Calculated properties

formula & symmetry & system & theory & remark & isotropic ⁷⁵As hyperfine coupling a [MHz] & axial ⁷⁵As hyperfine coupling b (A∥ = a + 2b) [MHz] \\
\hline
zinc-blende GaAs & F-43m & As on Ga's site next to Sn on Ga's site, charge 0, spin 1/2, about Cs symmetry, nucleus: As with 4 Ga at 2.44 to 2.45 Å, 5.56 Å from the atom with the most spin & r2SCAN on HSE06 geometries & the isotropic part lacks core polarization; in a test radical the isotropic part was over 25% off the all-electron value & 53.0 & 4.24 \\